a perovskite cell of 8 SrTiO₃ units with co-substitution of 4 Sr by La and 4 Ti by Sc (single SQS, relaxed to zero stress) was studied in LDA (remark: not checked against measurements), where its formation energy relative to 0.5 perovskite SrTiO₃ + 0.5 perovskite LaScO₃ equals 63.1 meV per formula unit.